DFT results

At the DFT-r2SCAN level, fcc Cu symmetric tilt Σ5 (310)/[001] GB with Mn solute (A = 0.81 nm² per solute) (remark: not checked against measurements) shows a free-surface segregation energy from a substitutional site in bulk Cu (negative if bound) (solute left where the cleavage finds it) of -0.15 eV.